First-principles data

HSE run on Ti₃Nb₃C₄ (P3m1, no. 156), in the Ti₃Cr₃C₄ lattice finished: average DOS within approximately ±0.2 eV of the Fermi level = 0.374 states/eV per atom